Compound  Symmetry  Functional  K<sub>0</sub> [GPa]
hexagonal BeWN<sub>2</sub>  P6<sub>3</sub>mc, hexagonal  r2SCAN  307
Fe3GaC  R-3m  r2SCAN  159